tetragonal CsLi2SbS4 (I-42m) by r²SCAN+rVV10 → electron density-of-states effective mass 0.73 m_0, N_c at 300 K 1.6e+19 cm⁻³, ΔE to next CB 1.67 eV, hole effective mass m_h* 2.3 m_0, m_dh* 7.2 m_0, valence-band effective DOS at 300 K 4.9e+20 cm⁻³
monoclinic Cs2Li2SnBr6 (C2/m) by r²SCAN+rVV10 → electron density-of-states effective mass 1.5 m_0, N_c at 300 K 4.7e+19 cm⁻³, ΔE to next CB 0.42 eV, hole effective mass m_h* 1.6 m_0, m_dh* 2.9 m_0, valence-band effective DOS at 300 K 1.3e+20 cm⁻³